DFT results

Crystal & System & Method & Remark & Shift in adsorption energy vs. the clean surface (positive if weaker) [eV] \\
\hline
O$_{2}$(ads) on Cl-precovered Rh(111) with an Cl areal density of 6.0 × 10^14 cm⁻² & surface cell area 1.01 nm² & r2SCAN+rVV10//rev-vdW-DF2 & the same calculation in rev-vdW-DF2 missed its lab check on clean surfaces; an adsorbed state may be short-lived; the slab's lower magnetic state isn't used & 0.54 \\